Simulation summary

## Ru(0001) surface with a monolayer of hydrogen adsorbed at fcc hollow sites, Hf atom (in C11H24HfN3, which has no bond to the surface; bonded to 3 N and 5 C) of reacted HfCp(NMe2)3 (turned into C11H24HfN3 (with H from the slab, with no bond to the surface)), adsorbate coverage of 0.99 per nm²
RPBE ΔSCF on r2SCAN+rVV10 geometries results
remark: its lab check passed, but had no case like this; its calibration, in a metal, may not carry over; other products may be lower; the hole is probably overscreened in this small cell; a charge-transfer final state, so the main line may lie higher; less sure for a transition metal in a compound
core-level Hf 4f7/2 binding energy (from the Fermi level, calibrated to one measured line): 16.41 eV

## bare tungsten(110), reaction CF3COOH → C2OF3* + O* + H* (in which further bonds part too), 1.13 nm² supercell, gas pressure 10 Pa
transition-state theory on rev-vdW-DF2//r2SCAN+rVV10 results
remark: this method missed its lab check on sticking probabilities; other bonds change too
log10 of the reverse rate constant in s⁻¹ (250 °C): -18.2

## non-polar orthorhombic (Pbcn) HfO2 with Y on 12.5% of the cation sites and Nb on 12.5% of the cation sites, stress-free, one quasi-random Hf24Y4Nb4O64 cell
r2SCAN+rVV10 results
volume per cation site: 36.70 Å³

## the Σ13 (320)[001] symmetric tilt grain boundary in bcc Ta
RPBE results
remark: not checked against measurements
work of separation: 3.52 J/m²